Simulation summary

adsorbed B₂H₆ on bare Ru(0001), coverage 0.99 per nm², reacted: split into B2H5 (on Ru) and H (on Ru), 2 B-H bonds opened | rev-vdW-DF2 | min. d(B–Ru), adsorbate B to surface Ru: 2.16 Å